First-principles data

transition-state theory on r²SCAN+rVV10 run on clean (0001) surface of ruthenium, reaction C4H7O2* + H2O → nPrCOOH + OH* at a full inhibitor layer of butanoic acid (bound by nPrCOOH → C4H7O2* + ½ H2; 6.3 per nm²), 1.57 nm² cell, gas at 10 Pa (remark: this method missed its lab check on layers' densities and losses; includes a rearrangement of the surface; the saddle may be that of another motion) finished: activation energy for reaction out of the adsorbed state from the Arrhenius equation at 250 °C = 1.12 eV, log10 of the frequency factor for reaction of the adsorbed molecule in s⁻¹ at 250 °C = 13.2, decadic logarithm of the rate coefficient in s⁻¹ for reaction out of the adsorbed state at 250 °C = 2.4
rev-vdW-DF2//r²SCAN+rVV10 run on chlorinated monoclinic HfO2(-111), with 2.3 terminal Cl and 6.9 bridging Cl per nm², reaction Ru(tmm)(CO)3 → Ru(tmm)(CO)2* + CO (Ru(tmm)(CO)3 = tricarbonyl(trimethylenemethane)ruthenium), 1.31 nm² cell (remark: not checked against measurements; includes the strain of a crowded layer) finished: ΔE_rxn (separated reactants → adsorbed products) = 1.00 eV, E(separated products) − E(separated reactants) = 1.20 eV, E_des of the gaseous product = 0.19 eV
optB88-vdW//r²SCAN+rVV10 run on OH-terminated amorphous SiO₂ (4.1 OH nm⁻²), reaction Ir(MeCp)(chd) → Ir(MeCp)* + chd (Ir(MeCp)(chd) = (1,3-cyclohexadiene)(methylcyclopentadienyl)iridium), 1.45 nm² cell (remark: r2SCAN+rVV10 missed its lab check on barriers; one patch of a glass that a learned potential made; the products lie above the transition state; the slab has a lower form) finished: energy barrier with respect to the adsorbed state = 1.90 eV, ΔE‡ relative to the separated reactants = 0.60 eV
rev-vdW-DF2//r²SCAN+rVV10 run on clean (110) surface of tungsten, reaction MoCl5 → MoCl4* + Cl* at a full inhibitor layer of phenol (bound by phenol → C6H5O* + ½ H2; 2.7 per nm²), 1.48 nm² cell (remark: not checked against measurements; a higher saddle may lie on the way; the inhibitors move aside, over an unknown barrier) finished: ΔE‡ relative to the separated reactants = -0.41 eV, energy barrier with respect to the adsorbed state = 1.25 eV, shift of the transition-state energy by the inhibitor, inhibited less uninhibited surface, each at its best site = 5.73 eV
transition-state theory on rev-vdW-DF2//r²SCAN+rVV10 run on clean TiN(100), bis(cyclopentadienyl)cobalt adsorbed, 1.16 nm² cell (remark: not checked against measurements) finished: Arrhenius activation energy for molecular desorption (250 °C) = 0.71 eV, log10 of the molecular desorption rate constant in s⁻¹ at 150 °C = 8.5, log10 of the molecular desorption rate constant in s⁻¹ at 250 °C = 10.1, log10 of the molecular desorption rate constant in s⁻¹ at 350 °C = 11.2, log10 of the molecular desorption rate constant in s⁻¹ at 450 °C = 11.9
transition-state theory on r²SCAN+rVV10 run on clean (111) surface of copper, tricarbonyl(trimethylenemethane)ruthenium adsorbed on a full inhibitor layer of thiophene (bound by thiophene → C4H3S* + ½ H2; 4.7 per nm²), less one molecule per cell,, 1.48 nm² cell, gas at 10 Pa (remark: not checked against measurements; the inhibitors move aside, over an unknown barrier; with estimated vibrations) finished: log10 of the fractional coverage of physisorbed or chemisorbed intact molecules in equilibrium with the gas at 250 °C, not counting reactions = -9.2